Calculated properties

Compound, Symmetry, Case, Theory, Remark, Result
hexagonal LaB₄C₄, #187, -, MACE-MPA-0 (machine-learned potential), -, formation enthalpy -0.21 eV/atom
rhombohedral HfRe₃S₄Te₄, #160, "neutral Hf self-interstitial, 24-atom simulation cell, with respect to the elemental phases", HSE06 hybrid DFT, doubtful: it includes the strain energy of another functional's geometry, energy of formation -0.41 eV
ScPd6Ga2, C2/m, "(100) surface, 7.6 Å film", DFT (PBEsol), -, surface energy γ 1.56 J/m2
trigonal MgZrPd, #157, "neutral B interstitial, cell size N_atoms = 27", SCAN+rVV10, "doubtful: the average over energy may be far from the value at the Fermi level itself, and can even change the other way", electronic density of states near the Fermi level (within about 0.4 eV) 0.708 states/eV per atom
TiMnRh2, P4/mmm, "neutral Ti vacancy, 32-atom cell", r2SCAN+rVV10, -, electronic density of states near the Fermi level (within about 0.4 eV) 0.380 states/eV per atom; spin polarization near the Fermi level 33.57 %; total spin magnetic moment of the cell 38.23 μB; largest single-site spin moment (m_max) 4.154 μB
cubic MnNi₂Zn, #225, -, DFT (PBEsol), -, a 5.687 Å
Hf2Zn3, Cmcm, "(001) surface, 4.2 Å film", DFT-LDA, -, electronic density of states near the Fermi level (within about 0.2 eV) 1.218 states/eV per atom
orthorhombic Nb₂TiVO₈, #44, -, r2SCAN meta-GGA, -, a 6.658 Å; unit-cell edge length b 6.660 Å; lattice parameter c 6.035 Å